DFT results

formula  symmetry  system  theory  result
Ca2Pd3Au  R-3m, no. 166  neutral interstitial hydrogen atom (H_i), 24-atom cell, from the pure elements  r2SCAN meta-GGA  ΔEf 0.1 eV
Co3CuO  Pm-3m, no. 221  -  r2SCAN-L  calculated VBM–CBM gap 0.0 eV